DFT results

Task: estimate the r²SCAN+U result for KMn2FeO6 (space group C2/m).
Answer: mean specific surface energy of the Wulff polyhedron 0.67 J/m^2, proportion of the equilibrium particle surface occupied by the dominant facet type 45 %, ECS flatness 2.21, elongation of the crystal's equilibrium form 1.01, sphericity (Wulff construction) 0.81 and formation energy of a 5 nm nanoparticle -1.802 eV per atom